{"formula": "La2GaTe", "sg": "Cmcm", "xc": "r2SCAN meta-GGA", "E_f [eV per atom]": -1.25}
{"formula": "Al2TaAsO8", "sg": "Cmmm", "xc": "HSE06 hybrid DFT", "E_f [eV per atom]": -2.47}
{"formula": "LaAuInGe2", "sg": "I-4m2", "xc": "r2SCAN-L", "remark": "doubtful: it includes the strain energy of another functional's geometry", "E_f [eV per atom]": -0.44}
{"formula": "RbKS", "sg": "Pnma", "xc": "r2SCAN meta-GGA", "E_f [eV per atom]": -1.26}
{"formula": "PtGaSi", "sg": "F-43m", "xc": "RPA@r2SCAN", "E_f [eV per atom]": -0.48}
{"formula": "NiAgCu2", "sg": "I-4m2", "xc": "r2SCAN meta-GGA", "E_f [eV per atom]": 0.17}
{"formula": "ordered In0.5Ga1.5AsBi", "sg": "Amm2", "xc": "HSE06 hybrid DFT", "remark": "doubtful: it includes the strain energy of another functional's geometry", "E_f [eV per atom]": -0.17}
{"formula": "P2S", "sg": "P21/m", "xc": "rev-vdW-DF2", "E_f [eV per atom]": -0.11, "lab value": "P4S2 (phase not stated): formation enthalpy = -104 kJ/mol, or -0.1796 eV/atom (298 K)"}
{"formula": "L12 Mn3Ge", "sg": "Pm-3m", "xc": "HSE06 hybrid DFT", "remark": "doubtful", "E_f [eV per atom]": 0.02}
{"formula": "Li2In2SeS3", "sg": "C2", "xc": "r2SCAN meta-GGA", "E_f [eV per atom]": -1.12}
{"formula": "V4GaC2As", "sg": "P-6m2", "xc": "LAK", "remark": "doubtful: it includes the strain energy of another functional's geometry", "E_f [eV per atom]": -0.53}
{"formula": "TiAgGa2", "sg": "P4/mmm", "xc": "HSE06 hybrid DFT", "E_f [eV per atom]": -0.28}
{"formula": "LaYZn2In2", "sg": "P-3m1", "xc": "HSE06 hybrid DFT", "remark": "doubtful: it includes the strain energy of another functional's geometry", "E_f [eV per atom]": -0.56}
{"formula": "WVRh6", "sg": "P-6m2", "xc": "vdW-DF2", "remark": "doubtful: it includes the strain energy of another functional's geometry", "E_f [eV per atom]": -0.19}
{"formula": "Ag2PbS3", "sg": "Cmc21", "xc": "SevenNet-0 (machine-learned potential)", "E_f [eV per atom]": -0.09}
{"formula": "HfZrCS", "sg": "P63mc", "xc": "HSE06 hybrid DFT", "remark": "doubtful: it includes the strain energy of another functional's geometry", "E_f [eV per atom]": -1.51}
{"formula": "BeS (beryllium sulfide)", "sg": "P42/mnm", "xc": "r2SCAN meta-GGA", "E_f [eV per atom]": -1.18, "lab value": "BeS (F-43m): formation enthalpy = -56.1 kcal/mol (298 K)"}
{"formula": "Cd2ZnSeS2", "sg": "Cmc21", "xc": "mBEEF", "E_f [eV per atom]": -0.76}
{"formula": "Sr6AgN", "sg": "C2/m", "xc": "HSE06 hybrid DFT", "E_f [eV per atom]": -0.19}
{"formula": "MgCdSn2P4", "sg": "I-4", "xc": "HSE06 hybrid DFT", "E_f [eV per atom]": -0.28}
{"formula": "PbSn4SeTe4", "sg": "I4mm", "xc": "MACE-MPA-0 (machine-learned potential)", "E_f [eV per atom]": -0.34}
{"formula": "ZnCd2Se3", "sg": "I212121", "xc": "r2SCAN meta-GGA", "E_f [eV per atom]": -0.66}
{"formula": "Rb2KWS4", "sg": "I-42m", "xc": "r2SCAN+SOC", "E_f [eV per atom]": -1.14}
{"formula": "ordered Na1.25Li0.75S", "sg": "Pm", "xc": "DFT-LDA", "remark": "doubtful: it includes the strain energy of another functional's geometry", "E_f [eV per atom]": -1.23}